formula, space group, system, experimental value, method, remark, result
ordered In0.5Al0.5As, #156, "(11-20)-oriented surface, slab thickness = 10.4 Å", -, r2SCAN meta-GGA, -, surface energy 0.58 J/m2
ZnAgCa2, #38, -, -, DFT (PBEsol), -, density of states within about 0.2 eV of the Fermi level 0.664 states/eV per atom; mean Fermi velocity 4.703 10⁵ m/s; shear modulus (Hill average) 15.97 GPa; Young's modulus (Hill average) 41.95 GPa; Poisson's ratio (Hill average) 0.314; longitudinal speed of sound in a polycrystal 3.793 km/s
theta-aluminum oxide, -, "(100)-oriented surface, slab thickness = 17.4 Å", -, HSE06@PBE, -, ionization potential 8.22 eV
GeSe2, Ibam, -, -, PBE+D3(BJ), -, highest zone-centre vibration of the computed cell 322.5 cm⁻¹
ordered Al0.75In0.25P, #215, -, -, PET-OMat-S (machine-learned potential), -, shear modulus (Hill average) 41.84 GPa; Young's modulus (Hill average) 105.9 GPa; energy of mixing from AlP and InP in the F-43m structure 9.628 meV/atom; Poisson's ratio (Hill average) 0.265; Vickers hardness (empirical estimate) 6.318 GPa; longitudinal speed of sound in a polycrystal 6.608 km/s
CuBa2HgO4, #123, "silver at the copper position (Ag(Cu)), 1 out of 4", -, DFT (PBEsol), -, substitution energy 1.20 eV
ordered In0.5Ga0.5Se0.5Te0.5, #5, -, -, DFT (PBE), -, volume 30.1 Å³/atom
WVGe2Si2, #38, "neutral antisite vanadium on the tungsten sublattice, simulation box of 36 atoms", -, r2SCAN meta-GGA, -, density of states within about 0.4 eV of the Fermi level 0.341 states/eV per atom
wurtzite boron nitride, -, "(11-20)-oriented surface, slab thickness = 5.1 Å", "BN (cubic, F-43m): electron affinity -0.3 eV", HSE06 hybrid DFT, -, electron affinity 2.08 eV
SnFeMn2, #40, -, -, RPBE, -, density of states within about 0.2 eV of the Fermi level 0.844 states/eV per atom; spin polarisation near the Fermi level 20.97 %; largest spin moment on one atom 1.911 μB
AlN (aluminum nitride), -, "(10-10)-oriented surface, slab thickness = 13.5 Å", -, TPSS, doubtful: it includes the strain energy of another functional's geometry, surface energy 2.22 J/m2
NiPdSi2, #26, "neutral interstitial oxygen atom (O(i)), simulation box of 32 atoms", -, DFT (PBE), -, largest shift of a host atom 0.424 Å
AgCo, #166, "(11-20)-oriented surface, slab thickness = 9.5 Å", -, DFT (PBEsol), -, work function 4.30 eV
GaTeCl, #58, "2D form, 2 layers thick", -, GLLB-SC, -, computed band gap 3.34 eV
Cu2SrSb2, #129, "(100)-oriented surface, slab thickness = 6.8 Å", -, DFT (PBEsol), doubtful, density of states within about 0.2 eV of the Fermi level 0.402 states/eV per atom
GeSSe, #156, "2D form, 3 layers thick", -, PBE+D3(BJ), -, mean distance to the nearest neighbour 2.478 Å; height between the outermost atoms 14.62 Å; mean spacing of the layers 5.857 Å
W2TiMoSe8, Pmm2, -, -, r²SCAN+D3(BJ), -, density 7.610 g/cm³; mean distance to the nearest neighbour 2.529 Å; lattice constant a 3.329 Å; lattice constant b 12.89 Å; lattice constant c 5.813 Å; mean distance from Mo to its 6 nearest neighbours 2.537 Å
GaV6Si, #200, "germanium at the silicon position (Ge(Si)), 1 out of 4", -, DFT (PBE), -, lattice constant a 4.753 Å; mean distance from the doped site to its 12 nearest neighbours 2.683 Å; change in volume per atom 0.542 %
L12 MnNi3, Pm-3m, -, saturation moment per atom 1.02 μB (atomically ordered), DFT-LDA, -, magnetic moment 1.04 μB/atom
ordered InP0.8As0.2, #119, "(100)-oriented surface, slab thickness = 6.4 Å", -, revPBE+D3(BJ), -, electron affinity 4.36 eV
L12 PtNi3, Pm-3m, "(111) surface, 10.6 Å film", -, DFT (PBE), -, work function 5.16 eV
PtBi2 (platinum dibismuthide), #139, "(100)-oriented surface, slab thickness = 5.1 Å", -, MACE-MPA-0 (machine-learned potential), -, surface energy 0.56 J/m2
Al2TaNbN4O2, P1, "neutral Al vacancy (site 1 of 2), 30-atom cell, from the pure elements", -, WC, doubtful: it includes the strain energy of another functional's geometry, formation energy 10.32 eV
C15 V2Zr, #227, "ruthenium at the vanadium position (Ru(V)), 1 out of 16", -, optB88-vdW, doubtful, density of states within about 0.4 eV of the Fermi level 1.474 states/eV per atom